{"compound": "amorphous In-Ga-Zn oxide (In:Ga:Zn = 1:3:2)", "system": "Ga atom (bonded to 4 O; 3.68 Å from the defect) at an O vacancy (charge +2; the missing O was bonded to 2 In, 1 Ga and 1 Zn; nearest metals In at 2.1 Å, Ga at 2.2 Å, Zn at 2.5 Å, Zn at 3.6 Å and In at 3.6 Å)", "method": "HSE06 on r2SCAN geometries", "remark": "such values missed their lab check; a learned potential made the glass", "⁷¹Ga QCC (C_Q) [MHz]": 8.8}
{"compound": "amorphous In-Ga-Zn oxide (In:Ga:Zn = 5:1:3)", "system": "Ga atom (bonded to 4 O; 3.06 Å from the defect) at interstitial H (charge -1; as H on metal; nearest metals Zn at 1.7 Å, Ga at 1.7 Å, Zn at 2.8 Å, Zn at 2.9 Å and Ga at 3.1 Å)", "method": "HSE06 on r2SCAN geometries", "remark": "such values missed their lab check; a learned potential made the glass; usually not the lowest form at this charge; includes a lasting rearrangement of the glass", "⁷¹Ga QCC (C_Q) [MHz]": -10.5}
{"compound": "InGaZnO4 quenched into the amorphous state at 270 K ps⁻¹", "system": "Ga atom (bonded to 4 O; to 5 O without the defect; 2.07 Å from the defect) at an O vacancy (charge +2; the missing O was bonded to 2 Ga and 1 Zn; nearest metals Ga at 2.1 Å, Ga at 2.7 Å, Zn at 2.7 Å, Ga at 3.4 Å and Zn at 3.9 Å)", "method": "DFT-r2SCAN", "remark": "such values missed their lab check; a learned potential made the glass", "⁷¹Ga QCC (C_Q) [MHz]": 10.4, "quadrupolar asymmetry": 0.81}
{"compound": "a-InGaZnO (In:Ga:Zn = 1:4:1)", "system": "Ga atom (bonded to 4 O; 3.22 Å from the defect) at an O vacancy holding one H (charge -1; as H on metal; the missing O was bonded to 1 In and 2 Ga; nearest metals Ga at 1.7 Å, In at 1.8 Å, Ga at 2.3 Å, Ga at 3.2 Å and Ga at 3.3 Å)", "method": "DFT-r2SCAN", "remark": "such values missed their lab check; a learned potential made the glass; metals trap two of the electrons, and in HSE06 such forms are almost never as stable as charge +1", "⁷¹Ga QCC (C_Q) [MHz]": -13.0, "quadrupolar asymmetry": 0.45}